{"compound": "ordered LiIn0.5Ga0.5S2", "space_group": "I-42m", "method": "PET-MAD-S 1.6+D3(BJ) (machine-learned potential)", "elastic constant C44 [GPa]": 26.61, "Poisson's ratio (Hill average)": 0.302, "longitudinal speed of sound in a polycrystal [km/s]": 4.879, "transverse speed of sound in a polycrystal [km/s]": 2.600, "elastic Debye temperature [K]": 314.8}
{"compound": "Lu2GeTe", "space_group": "I-42d", "method": "PET-OMat-S (machine-learned potential)", "elastic constant C44 [GPa]": 3.32, "Poisson's ratio (Hill average)": 0.457}
{"compound": "In7P2As3Sb2", "space_group": "R3m", "method": "PET-OMat-S (machine-learned potential)", "elastic constant C44 [GPa]": 19.99, "Poisson's ratio (Hill average)": 0.287, "Vickers hardness (empirical estimate) [GPa]": 3.385, "longitudinal speed of sound in a polycrystal [km/s]": 3.813, "transverse speed of sound in a polycrystal [km/s]": 2.083, "elastic Debye temperature [K]": 221.1}
{"compound": "FePtPdCo", "space_group": "I-4m2", "method": "EAM (force field)", "elastic constant C44 [GPa]": 96.97, "Poisson's ratio (Hill average)": 0.372, "longitudinal speed of sound in a polycrystal [km/s]": 4.657, "transverse speed of sound in a polycrystal [km/s]": 2.101, "elastic Debye temperature [K]": 300.4}